Within optB88-vdW, W₂Sn₂S₅Se₃ in P3m1 is found to have a density of states within about 0.4 eV of the Fermi energy of 0.300 states/eV per atom.
Within hybrid DFT (HSE06), Mg₄ZnSeTe₄ in Cm is found to have a theoretical direct gap Eg,dir of 2.937 eV.
Within LAK, Sc₃InO in Pm3̄m (+0.5% axial strain in the [111] direction) is found to have a density of states within about 0.2 eV of the Fermi energy of 0.731 states/eV per atom, an elastic strain energy of 0.096 meV/atom and a uniaxial tensile stress (negative in compression) of 0.847 GPa.
Mg₂SbPO₆ in Cmcm was studied in hybrid DFT (HSE06), where its theoretical E_gap equals 4.59 eV.
SrLaRu₂Ge₂ in P4mm (+2.25% shear deformation between [100] and [001]) was studied in HISS, where its density of states within about 0.2 eV of the Fermi energy equals 0.539 states/eV per atom, its elastic strain energy equals 1.024 meV/atom and its shear stress component equals 0.643 GPa.
A15 V3Pt in Pm-3n (-3% uniaxial strain along [111]) was studied in r2SCAN+rVV10, where its density of states within about 0.2 eV of the Fermi energy equals 1.333 states/eV per atom.
Within PET-MAD-S 1.6 (machine-learned potential), MgAgCd₂Te₄ in Ama2 is found to have a formation enthalpy of -0.53 eV atom⁻¹.
Ti2BiAs in R-3m was studied in hybrid DFT (HSE06), where its K0 equals 105 GPa.
In5Ga2As7 in R3m was studied in DFT (PBEsol), where its K0 equals 58 GPa.
Ni₂Co₃Ru₅ in Amm2 (Amm2 ordered phase, 30% dissimilar pairs) was studied in MACE-MPA-0 (machine-learned potential), where its V/N equals 12.6 Å³/atom.
RaPtCl₆ in R3̄m (+1.5% equibiaxial strain in (0001), other strain components zero) was studied in MN12-SX, where its theoretical E_gap equals 3.35 eV.
Within rev-vdW-DF2, BiSb3S2Se2Te2 in Pm (-3.6% uniaxial strain along [100], other dimensions held) is found to have a theoretical direct gap Eg,dir of 0.169 eV.
Within DFT (PBEsol), hexagonal BaTiSe₃ (-1% axial strain in the [0001] direction) (remark: doubtful) is found to have a density of states within about 0.2 eV of the Fermi energy of 0.380 states/eV per atom.
PdSe2 in C2/c was studied in HSE12, where its theoretical direct gap Eg,dir equals 0.790 eV.
Pd₃B₂ in Imma was studied in DFT (PBEsol), where its theoretical E_gap equals 0.00 eV.
COTe in R3m was studied in vdW-DF-cx, where its V/N equals 27.6 Å³/atom.